rhombohedral Ba2Hf7O16 in R-3, No. 148, temperature: 300, mass of: Ba, mass: 40.1 | Boltzmann equation in r²SCAN, with Ba's mass set to 40.1 | κ_l,avg (300 K, BTE, r2SCAN, mass of one element modified): 3.98 W/(m K) | largest eigenvalue of κ_lat (r2SCAN, phonon BTE, T = 300 K, one element's mass altered): 4.92 W/(m K) | lattice thermal conductivity along the least conductive direction at 300 K (BTE, r2SCAN, one element's atomic mass modified): 3.52 W/(m K) | ratio of maximum to minimum directional lattice thermal conductivity at 300 K from the Boltzmann transport equation with r2SCAN and an altered atomic mass for one element: 1.40 | mean phonon thermal conductivity of the isotopically pure crystal at 300 K from the Boltzmann transport equation in r2SCAN, with the mass of one element altered: 3.99 W/(m K) | mean relative phonon linewidth at 300 K (BTE, r2SCAN, one element's mass changed): 2.56 %
monoclinic CaLaAl3O7 in P2_1, No. 4, temperature: 300, mass of: Ca, mass: 87.6 | Boltzmann equation in PET-MAD, on a structure that the potential relaxed and DFT didn't, with Ca's mass set to 87.6 | average κ_L at 300 K (MLIP, BTE, one element's mass modified): 1.49 W/(m K) | lattice thermal conductivity along the most conductive direction at 300 K from the Boltzmann transport equation (machine-learned potential, atomic mass of one element changed): 1.73 W/(m K) | lattice thermal conductivity along the least conductive direction at 300 K (BTE, machine-learned potential, atomic mass of one element changed): 1.00 W/(m K) | lattice thermal conductivity anisotropy ratio κ_max/κ_min at 300 K (BTE, machine-learned potential, one element's mass changed): 1.74 | average isotopically pure lattice thermal conductivity at 300 K (BTE, machine-learning potential, atomic mass of one element changed): 1.49 W/(m K) | mean frequency-normalised phonon broadening at 300 K from Boltzmann transport using an ML force field with one element's atomic mass artificially changed: 4.68 %
rhombohedral CuCrF6 in R-3, No. 148 | r2SCAN meta-GGA | volumetric mass density: 4.30 g/cm³ | formation energy with respect to competing phases: -38 meV per atom | cohesion energy: 4.00 eV/atom
rhombohedral LuZnGaO4 in R3m, No. 160 | r2SCAN meta-GGA | net spin moment: 0.00 μB per atom